Computed values

## reaction CH3C(O)CHCCHC* + O* → CH2C(O)CHCCHC* + OH* on the Ru(0001) surface
optB88-vdW//rev-vdW-DF2 results
remark: the same calculation in rev-vdW-DF2 missed its lab check; the barrier may be too low, as DFT didn't follow the whole path
activation energy Ea (reference: reactants adsorbed separately): 1.55 eV